DFT results

rev-vdW-DF2 gives star-C4 adsorbed on Mo(321) (star-C4: three bare carbon atoms around a fourth) a shortest C–Mo bond length between adsorbate and surface of 1.94 angstrom and a max. C-C bond length (adsorbate) of 1.47 angstrom.
rev-vdW-DF2 predicts that Al(N(CH3)2)2 adsorbed on Al-terminated θ-CuAl2(001) precovered with 13.7 O per nm² (simulation cell of 1.46 nm² in the surface plane) (remark: the surface itself rearranges; the layer rearranges into a higher form than its reference, and a lower one may exist; the layer has a lower arrangement that the search missed; may include a further rebuilding of the surface) has a net QTAIM charge on the adsorbate of 0.87 e, a work-function difference between the surface with and without the adsorbate of -0.30 eV and a highest harmonic wavenumber of the adsorbate of 3028 cm-1.